Calculated properties

| formula | space group | case | method | remark | result |
|---|---|---|---|---|---|
| zinc selenate | Pnma | - | r2SCAN | - | field gradient Vzz (Zn) 6.31 ×10²¹ V/m²; field gradient's asymmetry (Zn) 0.94; quadrupole coupling size (Zn) 18.6 MHz; highest NQR line (Zn) 4.97 MHz; field gradient Vzz (Se) 1.80 ×10²¹ V/m²; field gradient's asymmetry (Se) 0.99 |
| YCo$_{2}$Ga$_{2}$B | P4/mmm | - | r2SCAN | - | field gradient Vzz (Ga) -0.02 ×10²¹ V/m²; field gradient Vzz (B) 1.61 ×10²¹ V/m²; field gradient's asymmetry (B) 0.00; quadrupole coupling size (B) 1.58 MHz; highest NQR line (B) 0.788 MHz |
| K$_{2}$BeTe$_{2}$ | Ibam | - | r²SCAN+rVV10 | - | hole mass (along c) 0.94 m_e; hole mass (along b) 4.0 m_e; hole mass (along a) 6.1 m_e |
| Rb$_{3}$Ac$_{2}$PuSe$_{6}$ | C2/m | - | r²SCAN+rVV10 | - | mean Bader charge (Rb) 0.79 e; mean Bader charge (Ac) 2.00 e; mean Bader charge (Pu) 1.77 e; mean Bader charge (Se) -1.36 e |
| Hf3Zr3RhSb2 | P-62m | - | r2SCAN | - | nearest neighbours (Hf–Rh) 2.65 Å; nearest neighbours (Zr–Sb) 2.99 Å |
| KNa3Au2Bi2 | Pm | - | r²SCAN+rVV10 shifted to the HSE06 gap | - | refractive index at 589 nm (along b) 2.87; refractive index at 589 nm (at 41° from a) 4.00; refractive index at 589 nm (at 28° from c) 3.64 |
| SrSbO$_{2}$I | Cmcm | - | r2SCAN | - | calculated band gap 3.06 eV |
| ZrTa$_{2}$C$_{2}$ | Immm | - | r2SCAN | - | absorption of a small sphere in water (400 to 700 nm) 13 μm²/μm³; absorption of a small sphere in water (700 to 1350 nm) 6.8 μm²/μm³ |
| ZrTiI6 | C2/m | - | r²SCAN+U+rVV10 | - | hole mass (along a) 5.2 m_e; hole mass (along b) 8.2 m_e; hole mass (along c) 32 m_e |
| Sr2NdCu2NbO8 | I4/mcm, no. 140 | - | r2SCAN | 4f levels left out | energy above hull 0.0 meV/atom; density 6.29 g/cm³; net moment without 4f moments 0.00 μB per formula unit |
| NaRa$_{2}$PuO$_{6}$ | Fm$\bar{3}$m | - | r2SCAN | - | magnetic moment 0.00 μB/atom |
| Rb$_{2}$MgBr$_{4}$ | P2$_{1}$/m | - | HSE06 | - | calculated band gap 5.31 eV |
| YMg$_{3}$Ni$_{8}$ | R3m | - | r2SCAN | - | permittivity at 633 nm (ε1) -8.6; permittivity at 633 nm (ε2) 17 |
| Sr$_{2}$La$_{2}$In$_{3}$ | R$\bar{3}$m | - | r2SCAN | - | shear modulus 11.6 GPa; Young's modulus 30.9 GPa; Poisson ratio 0.34; density 5.28 g/cm³; hydrostatic bulk modulus 31.2 GPa; universal anisotropy index 2.5 |
| Mn$_{2}$IrTe$_{6}$ | P$\bar{3}$1m | Ir-193 Moessbauer spectrometry | r²SCAN+rVV10 | - | isomer shift against Ir metal (Ir) -0.95 mm/s |
| Ca$_{3}$MgAl$_{3}$Ge$_{2}$ | P$\bar{6}$2m | - | r2SCAN | - | nearest neighbours (Al–Ge) 2.72 Å; nearest neighbours (Mg–Al) 2.87 Å; nearest neighbours (Ca–Mg) 3.08 Å |
| Nd5Si3C | P63/mcm | - | r2SCAN | - | mean Bader basin volume (Nd) 21.5 Å³; mean Bader basin volume (Si) 33.8 Å³; mean Bader basin volume (C) 18.0 Å³ |
| Cu$_{3}$(PO$_{4}$)$_{2}$·H$_{2}$O | C2/c | - | r2SCAN | - | electron mass (at 2° from c) 13 m_e; electron mass (along b) 16 m_e |
| VFeIr$_{6}$ | P4/mmm | - | r2SCAN | - | log moment slope with log volume 0.65; hydrostatic bulk modulus 324 GPa |
| V6MoRu | Amm2 | - | r2SCAN | - | states at the Fermi level 1.04 per eV per atom |
| Y$_{4}$AsS$_{3}$ | I4/mmm | - | r2SCAN | - | formation energy -2.17 eV/atom |
| NbCoRhIr | Pmmm | - | r2SCAN | - | volume 14.0 Å³/atom |
| Pd6ZnAs | P4/mmm | - | r2SCAN | - | reflectance (450 nm) 64 %; reflectance (550 nm) 65 %; reflectance (633 nm) 66 %; reflectance (650 nm) 66 % |
| Fe$_{2}$Pt$_{3}$Cu$_{2}$ | Cmmm | - | r2SCAN | - | mean Bader charge (Fe) 0.76 e; mean Bader charge (Pt) -0.66 e; mean Bader charge (Cu) 0.22 e |
| C$_{24}$H$_{22}$N$_{2}$O$_{22}$V$_{2}$ | P$\bar{1}$ | - | r²SCAN+rVV10 | - | magnetic moment 0.00 μB/atom |
| LaHg$_{3}$ | P6$_{3}$/mmc | - | r2SCAN | - | permittivity at 633 nm (ε1) -6.7; permittivity at 633 nm (ε2) 11 |
| CsHg$_{2}$Np$_{3}$Cl$_{12}$ | C2/m | - | r²SCAN+U | - | magnetisation 0.19 T; spin polarisation at Fermi level 100 % |
| CsLuUS$_{5}$ | Cmcm | - | r²SCAN+rVV10 | - | sizes of spin moments (with spin-orbit coupling, U) 1.79 μB |
| Mg$_{2}$RhIr | Cm | Ir-193 Moessbauer spectrometry | r2SCAN | - | isomer shift against Ir metal (Ir) 0.53 mm/s |
| La$_{2}$MnScSe$_{6}$ | P2$_{1}$/c | - | r²SCAN+rVV10 | - | bulk over shear modulus 2.28; longitudinal sound speed 4.26 km/s; transverse sound speed 2.24 km/s; mean sound speed 2.51 km/s; Debye temperature 256 K; minimum lattice thermal conductivity 0.57 W/(m K) |
| Sc$_{2}$Co$_{5}$SnB$_{2}$ | P4/mbm | - | r2SCAN | - | field gradient Vzz (Sc) -1.89 ×10²¹ V/m²; field gradient's asymmetry (Sc) 0.01; quadrupole coupling size (Sc) 10.1 MHz; highest NQR line (Sc) 2.16 MHz; field gradient Vzz (Sn) 12.1 ×10²¹ V/m²; field gradient's asymmetry (Sn) 0.00 |
| SrMo(BO3)2 | R-3 | - | r²SCAN+U | - | quadrupole coupling size (Mo) 9.12 MHz; highest NQR line (Mo) 2.74 MHz; field gradient Vzz (B) 2.78 ×10²¹ V/m²; field gradient's asymmetry (B) 0.00; quadrupole coupling size (B) 2.73 MHz; highest NQR line (B) 1.36 MHz |